cubic BN (F-43m) doped with S on 3.12% of the N sites (2.7×10²¹ cm⁻³) (periodic array of neutral dopants, at the undoped r2SCAN lattice, no spin-orbit coupling) was studied in TASK on r2SCAN geometries (remark: the same calculation in HSE06 missed its lab check), where its Fermi level position with respect to the valence band edge (EF − Ev) equals 5.870 eV, its optical (conductivity) effective mass of electrons equals 0.438 mₑ and its bare free-carrier plasmon energy equals 2.89 eV.
Zr_Zn-doped Zn2SnO4 (P4122) at 3.12% Zn-site occupancy, 7.7×10²⁰ cm⁻³ (periodic array of neutral dopants, site beside 6 O, at the undoped r2SCAN lattice, site symmetry 2, no spin-orbit coupling) was studied in TASK on r2SCAN geometries (remark: the same calculation in HSE06 missed its lab check; another form is close in energy, and other methods may prefer it), where its Fermi level position with respect to the valence band edge (EF − Ev) equals 4.094 eV, its shift of the absorption edge to higher energy equals 1.198 eV, its optical (conductivity) effective mass of electrons equals 0.499 mₑ and its bare free-carrier plasmon energy equals 2.07 eV.
bromine-doped R3m InGaZnO4 with a dopant concentration of 1.4×10²¹ cm⁻³ (2.78% of the oxygen sites) (crystal with Ga and Zn in separate layers, periodic array of neutral dopants, site beside 1 Ga and 3 Zn, at the undoped r2SCAN lattice, site symmetry m, no spin-orbit coupling) was studied in LAK on r2SCAN geometries (remark: the same calculation in HSE06 missed its lab check), where its Fermi level position with respect to the valence band edge (EF − Ev) equals 3.464 eV, its shift of the absorption edge to higher energy equals 1.497 eV, its optical (conductivity) effective mass of electrons equals 0.465 mₑ and its bare free-carrier plasmon energy equals 2.01 eV.